Calculated properties

When monoclinic Ag$_3$OF (C2/m, monoclinic) is calculated with r²SCAN, the imaginary part of the dielectric constant due to interband transitions at 0.5 eV is 0.62, the imaginary part of the dielectric constant due to interband transitions at 0.75 eV is 2.4, the imaginary part of the dielectric constant due to interband transitions at 1 eV is 2.0, the imaginary part of the dielectric constant due to interband transitions at 1.25 eV is 2.6, the imaginary part of the dielectric constant due to interband transitions at 1.5 eV is 3.9 and the imaginary part of the dielectric constant due to interband transitions at 2 eV is 4.6.
When orthorhombic SnAg$_5$Sr$_6$ (Cmmm, orthorhombic) is calculated with r²SCAN, the imaginary part of the dielectric constant due to interband transitions at 0.5 eV is 35, the imaginary part of the dielectric constant due to interband transitions at 0.75 eV is 43, the imaginary part of the dielectric constant due to interband transitions at 1 eV is 38, the imaginary part of the dielectric constant due to interband transitions at 1.25 eV is 20, the imaginary part of the dielectric constant due to interband transitions at 1.5 eV is 12 and the imaginary part of the dielectric constant due to interband transitions at 2 eV is 8.0.
When orthorhombic Ga$_4$Ir$_3$Ru (Pmmm, orthorhombic) is calculated with r²SCAN, the imaginary part of the dielectric constant due to interband transitions at 0.5 eV is 20, the imaginary part of the dielectric constant due to interband transitions at 0.75 eV is 16, the imaginary part of the dielectric constant due to interband transitions at 1 eV is 13, the imaginary part of the dielectric constant due to interband transitions at 1.25 eV is 13, the imaginary part of the dielectric constant due to interband transitions at 1.5 eV is 16 and the imaginary part of the dielectric constant due to interband transitions at 2 eV is 15.
We ran r²SCAN on Ru2SmGe2 (I4/mmm, tetragonal) and found that its imaginary part of the dielectric constant due to interband transitions at 0.5 eV is 32, its imaginary part of the dielectric constant due to interband transitions at 0.75 eV is 31, its imaginary part of the dielectric constant due to interband transitions at 1 eV is 16, its imaginary part of the dielectric constant due to interband transitions at 1.25 eV is 12, its imaginary part of the dielectric constant due to interband transitions at 1.5 eV is 11 and its imaginary part of the dielectric constant due to interband transitions at 2 eV is 16.
When tetragonal Zn$_4$Ni$_3$Mg (P4/mmm, tetragonal) is calculated with r²SCAN, the imaginary part of the dielectric constant due to interband transitions at 0.5 eV is 86, the imaginary part of the dielectric constant due to interband transitions at 0.75 eV is 34, the imaginary part of the dielectric constant due to interband transitions at 1 eV is 22, the imaginary part of the dielectric constant due to interband transitions at 1.25 eV is 16, the imaginary part of the dielectric constant due to interband transitions at 1.5 eV is 13 and the imaginary part of the dielectric constant due to interband transitions at 2 eV is 10.
When tetragonal Au$_2$Mg$_2$Sr (I4/mmm, tetragonal) is calculated with r²SCAN, the imaginary part of the dielectric constant due to interband transitions at 3 eV is 3.7 and the imaginary part of the dielectric constant due to interband transitions at 5 eV is 3.6.
When tetragonal SnZn$_2$Au$_2$ (I4/mmm, tetragonal) is calculated with r²SCAN, the imaginary part of the dielectric constant due to interband transitions at 0.5 eV is 78, the imaginary part of the dielectric constant due to interband transitions at 0.75 eV is 77, the imaginary part of the dielectric constant due to interband transitions at 1 eV is 61, the imaginary part of the dielectric constant due to interband transitions at 1.25 eV is 48, the imaginary part of the dielectric constant due to interband transitions at 1.5 eV is 31 and the imaginary part of the dielectric constant due to interband transitions at 2 eV is 19.
We ran r²SCAN on CuAu2ZnGa (P21/m) and found that its imaginary part of the dielectric constant due to interband transitions at 0.5 eV is 105, its imaginary part of the dielectric constant due to interband transitions at 0.75 eV is 73, its imaginary part of the dielectric constant due to interband transitions at 1 eV is 59, its imaginary part of the dielectric constant due to interband transitions at 1.25 eV is 39, its imaginary part of the dielectric constant due to interband transitions at 1.5 eV is 31 and its imaginary part of the dielectric constant due to interband transitions at 2 eV is 20.
When Ca2Cu2In (C2/c) is calculated with r²SCAN, the imaginary part of the dielectric constant due to interband transitions at 3 eV is 4.9 and the imaginary part of the dielectric constant due to interband transitions at 5 eV is 5.2.
We ran r²SCAN on tetragonal Ga$_5$RhY (P4/mmm, tetragonal) and found that its imaginary part of the dielectric constant due to interband transitions at 0.5 eV is 43, its imaginary part of the dielectric constant due to interband transitions at 0.75 eV is 34, its imaginary part of the dielectric constant due to interband transitions at 1 eV is 30, its imaginary part of the dielectric constant due to interband transitions at 1.25 eV is 23, its imaginary part of the dielectric constant due to interband transitions at 1.5 eV is 25 and its imaginary part of the dielectric constant due to interband transitions at 2 eV is 24.
We ran r²SCAN on monoclinic ZnY$_6$Se$_5$ (C2/m, monoclinic) and found that its imaginary part of the dielectric constant due to interband transitions at 3 eV is 4.3 and its imaginary part of the dielectric constant due to interband transitions at 5 eV is 5.6.
We ran r²SCAN on tetragonal GaPtV$_2$ (P4/mmm, tetragonal) and found that its imaginary part of the dielectric constant due to interband transitions at 3 eV is 18 and its imaginary part of the dielectric constant due to interband transitions at 5 eV is 8.7.